Calculated properties

| Compound | Theory | Remark | ΔrH(298 K) [eV] |
|---|---|---|---|
| the reaction Mo((CH3)3CN)2Cl2(g) + 1/2 N2H4(g) → Mo(s) + 2 CH3C(CH2)CH3(g) + H2(g) + 3/2 N2(g) + 2 HCl(g) | ωB97M-V with measured sublimation enthalpies | this method missed its lab check | 0.42 |
| reaction Ru(CH2CHCHCH2)(CO)3(g) + 2 H2(g) → Ru(s) + 3/2 C2H4(g) + 3 CO(g) + CH4(g) | CCSD(T) with measured sublimation enthalpies | - | 0.64 |
| the reaction RhF6(g) + 3 CH3CH(CH3)OH(g) → Rh(s) + 3 CH3C(CH3)O(g) + 6 HF(g) | ωB97M(2) with measured sublimation enthalpies | the same calculation in ωB97M-V missed its lab check | -7.92 |